Er<sub>4</sub>Rh<sub>7</sub>Sb<sub>6</sub> (space group Im-3m) by r2SCAN -> real permittivity ε′ at 633 nm 1.5, ε<sub>2</sub> at 633 nm 22